Formula & Space group & Case & measured & Theory & Calculated band gap [eV] \\
\hline
Cd2HgS3 & I-4m2 & +2% biaxial strain in the (001) plane & - & r2SCAN meta-GGA & 0.79 \\
Ga2ScAlO6 & R3 & R3 order with 12% unlike pairs & - & r2SCANh & 5.52 \\
Al2O3 & R3m & -3% biaxial strain in the (0001) plane, other dimensions held & unstrained Al2O3 (α, R-3c): band gap = 8.8 eV (direct) & PBE0@PBE & 7.11 \\
wurtzite boron phosphide & - & at 10 GPa & BP (zinc blende, F-43m) at ambient pressure: band gap = 2.0 eV & HSE06@PBE & 1.32 \\